First-principles data

* C8H16CoO12 (space group P-1), (001) face, top layer H, then H and O, from the bulk band edges: r2SCAN+U+rVV10 E_vac − E_VBM 4.73 eV
* NaLiCO3 (space group P1), (011) surface, ending in Na over Na and O, from the bulk band edges: DFT-r2SCAN CBM depth below vacuum -0.45 eV
* FeInB2O6 (space group R-3), (2-1-16) face, top layer O, then B, O, O, O, FeIn and O: r2SCAN+U surface relaxation Δz of the outer O atoms (relative to the slab center, outward positive) -1.69 angstrom
* wollastonite (calcium metasilicate) (space group P-1), (001) face, top layer O, then Ca and SiO, from the bulk band edges: DFT-HSE06 E_vac − E_VBM 7.30 eV
* Ga8YCa2 (space group Immm), (100) face, top layer Ga8YCa2, then Ga8YCa2: DFT-r2SCAN direction-averaged surface stress (tensile positive) 2.0 N/m
* nickel metavanadate (NiV2O6) (space group C2/c), (11-1) face, top layer O, then V: r2SCAN+U μ_loc (topmost Ni atoms) 1.63 μB
* Ru2NbIn (space group Fm-3m), (100) surface, ending in half a plane of Ru over NbIn: DFT-r2SCAN direction-averaged surface stress (tensile positive) 1.9 N/m
* ZnCu2Zr (space group Fm-3m), (111) face, top layer a half-occupied layer of Zn, then Cu: DFT-r2SCAN surface energy per unit area 1.88 J m-2
* BiSr4I5 (space group C2/m), antisite bismuth on the iodine sublattice (Bi_I), direct coordinates 0 0 0.5, Wyckoff symbol 2c: r2SCAN+rVV10 with HSE06 band edges ZPL position for electron capture by a center of charge 0 1.38 eV, lattice relaxation energy for electron capture by the 0 charge state 0.42 eV, average phonon energy ⟨ħω⟩ for electron trapping at a defect of charge 0 12 meV, HR factor S, lower limit (e⁻ capture, charge state 0) 35.6, classical NMP barrier (e⁻ capture, initial charge state 0) 0.55 eV, luminescence peak if a centre of charge 0 captures an electron radiatively 0.96 eV
* Co3YO6 (space group C2/m), vanadium dopant on a cobalt site, 4h position, fractional coordinates 0, 0.17, 0.5, at the chemical potentials of the compound's decomposition products: r2SCAN with HSE06 band edges ΔH_f (E_F = E_VBM + E_g/2) 2.88 eV
* Sr3Lu2O6 (space group I4/mmm): DFT-r2SCAN convex hull distance ΔE_hull 125 meV/atom, E_coh 6.10 eV per atom, crystallographic density D_x 6.55 g cm⁻³
* CaMgGe2O6 (space group C2/c), Ge vacancy: r2SCAN with HSE06 band edges PL FWHM (300 K, hole capture, initial charge -1) 0.74 eV
* ordered ZnTe0.5Se0.5 (space group P-4m2), (112) face, top layer Zn2TeSe, then Zn2TeSe, from the bulk band edges: r2SCAN+rVV10 E_vac − E_VBM 5.52 eV
* MoLa2O5 (space group I4/m), (101) face, top layer O, then LaO, from the bulk band edges: r2SCAN+U CBM depth below vacuum 3.30 eV
* gallium nitride (GaN), lithium-lithium pair (Li_Ga–Li_Ga): DFT-HSE06 (remark: the host may rearrange around Li_Ga–Li_Ga(-1)) net spin moment at charge -1 1 μB
* Bi2Ge2Se5 (space group P-3m1), selenium vacancy (V_Se), 2d (1/3, 2/3, z) with z = 0.41, growth limit where the defect's ΔH_f is lowest: r2SCAN+rVV10 with HSE06 band edges (remark: further charges may be stable; By its imaginary polar vibration the perfect crystal would distort at 0 K, and these numbers are for the undistorted form) formation energy E_f of the defect with charge +2 for a Fermi level at the top of the valence band 0.07 eV, formation energy E_f of the defect with charge +1 for a Fermi level at the top of the valence band 0.58 eV, formation energy E_f of the defect with charge 0 for a Fermi level at the top of the valence band 1.12 eV
* MgCd2S3 (space group Imm2), S on Cd's site, in the growth that favours it most: r2SCAN with HSE06 band edges ΔH_f (E_F = E_VBM + E_g/2) 2.14 eV
* SnCuAg2Se4 (space group I-4), (101) face, top layer Ag, then Se: r2SCAN+rVV10 work function 5.22 eV
* scheelite-type potassium periodate, hydrogen interstitial defect (H_i), equilibrated with the crystal's decomposition phases: r2SCAN with HSE06 band edges ΔH_f (E_F = E_VBM + E_g/2) 0.65 eV
* tetragonal copper cadmium germanium selenide, aluminum dopant on a germanium site (Al_Ge): r2SCAN with HSE06 band edges E(0/1-) - E_VBM 0.05 eV, E_CBM - E(0/1-) 0.80 eV
* LaAsTe (space group Pnma), As_Te–Te_As double antisite, charge: 0: r2SCAN+rVV10 antisite pair formation energy (nearby sites) 1.04 eV
* Co2LuGe2 (space group I4/mmm), (103) face, top layer Co, then Ge: DFT-r2SCAN direction-averaged surface stress (tensile positive) 0.3 N/m
* PtIrSc2 (space group P4/mmm), (001) face, top layer Sc, then Ir and, on the other side, top layer Pt, then Sc: DFT-r2SCAN average surface energy of the two slab faces 2.09 J m-2, half the trace of the mean surface stress tensor (tensile positive) 1.3 N/m
* silver phosphate (Ag3PO4) (space group I-42m), (112) face, top layer O, then Ag3P, from the bulk band edges: DFT-r2SCAN CBM depth below vacuum 5.98 eV
* GeNbTe6 (space group C2/m): r2SCAN+rVV10 layer thickness d (between outermost atomic centres) 4.64 angstrom, bulk layer spacing d 6.74 angstrom, nearest atom-pair distance across the interlayer gap 3.96 angstrom
* strontium zirconium selenide (SrZrSe3) (space group Pnma), (101) face, top layer Se, then Sr, from the bulk band edges: DFT-HSE06 CBM depth below vacuum 4.76 eV
* BaSrMgSi2O7 (space group P21), O vacancy, site 2a at 0.24 0.69 0.13, in the growth that favours it most: r2SCAN with HSE06 band edges (remark: further charges may be stable) ΔH_f (E_F = E_VBM + E_g/2) 1.18 eV
* ullmannite-type IrSbSe, iodine dopant on a selenium site (I_Se), defect formation energy minimized over growth conditions: r2SCAN with HSE06 band edges (remark: further charges may be stable) ΔH_f (E_F = E_VBM + E_g/2) 1.76 eV
* (Gd0.625Y0.375)2Ti2O7 (space group Fd-3m), random solid solution: DFT-r2SCAN heat of formation -3.61 eV per atom
* Zr3La4O12 (space group P1), aluminum dopant on a zirconium site (Al_Zr), site at 0.72 0.41 0.88, multiplicity 1, Wyckoff letter a: r2SCAN with HSE06 band edges ZPL position for electron capture by a center of charge 0 4.11 eV, lattice relaxation energy for electron capture by the 0 charge state 1.37 eV, average phonon energy ⟨ħω⟩ for electron trapping at a defect of charge 0 59 meV, HR factor S, lower limit (e⁻ capture, charge state 0) 23.0, classical NMP barrier (e⁻ capture, initial charge state 0) 1.37 eV, luminescence peak if a centre of charge 0 captures an electron radiatively 2.74 eV
* rutile magnesium fluoride (space group P42/mnm), oxygen dopant on a fluorine site (O_F), defect formation energy minimized over growth conditions: r2SCAN with HSE06 band edges formation energy E_f of the defect with charge +3 for a Fermi level at the top of the valence band 0.14 eV, formation energy E_f of the defect with charge +2 for a Fermi level at the top of the valence band 0.21 eV, formation energy E_f of the defect with charge 0 for a Fermi level at the top of the valence band 1.57 eV, formation energy E_f of the defect with charge -1 for a Fermi level at the top of the valence band 6.73 eV
* In2Se3 (space group C2/m): r2SCAN+rVV10 convex hull distance ΔE_hull 85 meV/atom, E_coh 3.27 eV per atom, crystallographic density D_x 5.43 g cm⁻³ [experiment: In2Se3 (phase not stated): cohesive energy 3.05 eV per atom (heats of formation), density 5.67 g/cm³ (300 K)]